When Sc₁₂C₅S₇ (P3̄1m, trigonal) (spin-orbit: if heavy) is calculated with r2SCAN, the resistivity at 300 K of a square wire 8 nm wide in r2SCAN, with any correction for spin-orbit coupling is 40.7 μΩ cm. When BiPd₃Te₂ (P6₃/mmc, hexagonal) is calculated with r2SCAN+rVV10, the density is 9.96 g/cm³, the energy above competing phases is 12 meV/atom, the cohesive energy is 3.82 eV/atom and the states at Fermi level is 0.45 per eV per atom.